{"compound": "vacancy-compensated Ga-doped Pca2₁ Hf0.75Zr0.25O2, Ga on 12.5% of cation sites and vacancies on 3.12% of O sites", "system": "fully relaxed, one Hf21Zr7Ga4O62 special quasirandom structure (SQS), single-domain, x_1 along the long axis and x_3 along P, with P referenced to fluorite", "method": "DFT-LDA", "remark": "not checked against measurements", "elastic constant C44 [GPa]": 71, "elastic constant C55 [GPa]": 62, "elastic constant C66 [GPa]": 87}
{"compound": "polar orthorhombic (Pca21) HfO2 with Mg on 6.25% of the cation sites and Mo on 6.25% of the cation sites", "system": "cell and ions relaxed to zero stress, single Hf28Mg2Mo2O64 SQS cell", "method": "r²SCAN+rVV10", "Mg effective coordination number": 6.1, "average bond length of Mg [Å]": 2.135, "Hf effective coordination number": 6.6, "average bond length of Hf [Å]": 2.124, "Mo effective coordination number": 6.1, "average bond length of Mo [Å]": 1.961}
{"compound": "amorphous In-Ga-Zn oxide (In:Ga:Zn = 1:1:4)", "system": "O atom (bonded to 4 Zn; 3.53 Å from the defect) at an O vacancy holding one H (charge -1; as H on metal; the missing O was bonded to 1 Ga and 2 Zn; nearest metals Ga at 1.6 Å, Zn at 1.7 Å, Zn at 2.3 Å, Zn at 3.1 Å and Zn at 3.2 Å)", "method": "r2SCAN meta-GGA", "remark": "not checked against measurements; a learned potential made the glass; metals trap two of the electrons, and in HSE06 such forms are almost never as stable as charge +1; without the cell's charged background, about 0.2 eV higher per unit of positive charge; with the core hole its sign may differ", "initial-state ΔBE(O 1s) vs. the O mean in the defect-free film [eV]": -0.07, "initial-state O 1s core-level shift (CLS) from the same atom's binding energy in the pristine structure [eV]": -0.15}
{"compound": "a-InGaZnO4 (low density, 5.24 g/cc)", "system": "Ga atom (bonded to 4 O; 2.79 Å from the defect) at an O vacancy with one H 2.5 Å away (charge -1; as H on metal; the missing O was bonded to 2 In and 2 Zn; the metals nearest to the vacant site are In at 1.7 Å, Zn at 1.8 Å, In at 2.1 Å, Zn at 2.3 Å and Ga at 3.4 Å)", "method": "LAK on r²SCAN geometries", "remark": "such values missed their lab check; a learned potential made the glass; it may ionize in a larger cell; metals trap two of the electrons, and in HSE06 such forms are almost never as stable as charge +1", "nuclear quadrupole coupling constant C_Q of ⁷¹Ga [MHz]": 15.3}
{"compound": "hexagonal wurtzite Zn0.67Mg0.33O(0001) slab between the Si-terminated (111) surfaces of two CoSi2 electrodes shorted together", "system": "8 cation planes thick, ordered alloy with zigzag chains of the rarer cation, fluorite-type CoSi2 strained to fit the film, single domain, at the interface that the polarization points away from", "method": "r²SCAN+rVV10", "remark": "not checked against measurements; an electrode reconstructed; an interface reacted", "O(film)–Si(electrode) contacts per unit interface area [per nm²]": 9.8, "length of the shortest contact between oxygen in the film and silicon in the electrode [Å]": 1.68, "average O(film)–Si(electrode) contact distance [Å]": 1.74, "O(film)–Co(electrode) contacts per unit interface area [per nm²]": 1.2, "length of the shortest contact between oxygen in the film and cobalt in the electrode [Å]": 2.08, "average O(film)–Co(electrode) contact distance [Å]": 2.08}
{"compound": "trimolybdenum silicide (Mo3Si)", "space_group": "Pm-3n, cubic", "system": "point defect W_{i}", "method": "optB86b-vdW on r²SCAN geometries", "remark": "not checked against measurements; it pushes an atom of Si off its site", "solution energy of W relative to bulk W [eV]": 7.34}
{"compound": "germanium (Ge)", "system": "In_{Ge}-In_{Ge} pair, net spin moment: 1 μB for charge -1, 0 μB for charge -2", "method": "DD-r²SCAN + one-dimensional multiphonon theory with HSE06 coupling", "remark": "the pair isn't bound at some charges; such values missed their lab check badly, and real capture can be far faster", "electron capture cross section by direct multiphonon emission at room temperature for the defect in charge state -1 [cm²]": 4.9e-17}
{"compound": "β-phase Si3N4(0001) at coverages of 6.0 NH2 nm⁻² and 6.0 NH nm⁻²", "system": "reaction N-H* + SiHMe3 → N-SiMe3* + H2 (first ligand exchange), computational cell spanning 1.50 nm^2", "method": "RPBE//r²SCAN+rVV10", "remark": "r2SCAN+rVV10 missed its lab check on barriers", "E_a (from the adsorbed state) [eV]": 2.31, "TS energy relative to isolated reactants [eV]": 2.49, "transition-state energy relative to the adsorbed products [eV]": 2.38, "largest energy rise from any state to any later state along the reaction coordinate, including product desorption [eV]": 2.49}